amorphous phase of In-Ga-Zn-O with 2:1:1 cation stoichiometry, O atom (neighbours In at 2.04 Å (which has 6 O), Zn at 2.09 Å (5 O), In at 2.23 Å (6 O), In at 2.26 Å (7 O)), defect-free quenched configuration #8, spectral broadening 1 eV, measured ZnO peak used as the energy calibration standard by r2SCAN with half a core hole (remark: such values missed their lab check; a learned potential made the glass) → O K-edge NEXAFS peak position (5th of 5) 546.0 eV